alpha-quartz SiO2 [P3221], N on O's site next to interstitial Cu, charge -1, spin 1/2, about C1 symmetry, nucleus: Cu with 1 N at 1.90 Å, 1 Si at 2.31 Å and 1 O at 2.36 Å, part of the defect and with the most spin by HSE (remark: transition-metal guests' couplings missed their lab check; this charge is never the stable one) => A_iso(⁶³Cu) 2415 MHz, dipolar ⁶³Cu hyperfine coupling A_dip (A∥ = A_iso + 2A_dip) 46.5 MHz
anatase TiO2 [I41/amd], Cu incorporated on the Ti sublattice (Cu_Ti), charge +1, spin 2, about Cs symmetry, nucleus: Cu with 6 O at 1.94 to 2.04 Å, part of the defect and with the most spin by r²SCAN on HSE06 geometries (remark: transition-metal guests' couplings missed their lab check; a lower, rearranged state exists; much of the isotropic part may be the PAW potential's error; the orbital term is left out, and may be large) => A_iso(⁶³Cu) -141 MHz